Q: What does DFT-r2SCAN give for a neutral titanium monovacancy (V_Ti) (next to 5 C and 1 N) in TiNbCN (P4mm) (32-atom cell, from the pure elements)?
A: The energy of formation is 4.67 eV.